DFT results

With r²SCAN+rVV10, we obtain for the reaction Hf(NMe2)4 → C8H23HfN4* + H* (by C-H scission; Hf(NMe2)4 = tetrakis(dimethylamido)hafnium) at a full inhibitor layer of CF3COOH (bound by CF3COOH → C2O2F3* + ½ H2; 6.1 per nm²) on clean Cu(111) surface (1.48 nm² surface unit cell) (remark: a surface atom is drawn up, over an unknown barrier; an unconfirmed saddle; the inhibitors move aside, over an unknown barrier) an atoms-in-molecules (AIM) charge of the reacting Cu atom at the transition state of 0.34 e, an atoms-in-molecules (AIM) charge of the reacting C atom at the transition state of 0.57 e and an atoms-in-molecules (AIM) charge of the reacting H atom at the transition state of -0.19 e.